rhombohedral AuSr2O2Br (R-3m) by DFT (PBEsol) -> average volume per atom 22.7 Å3/atom